Computed values

Within PET-OMAD-S (machine-learned potential), Ta3MoSnP3 (Amm2) (remark: without LO-TO splitting) is found to have a top optical phonon of 380 cm⁻¹. TaNbAs₂O₁₀ (Amm2) was studied in HISS (remark: without LO-TO splitting), where its top optical phonon equals 1074 cm⁻¹.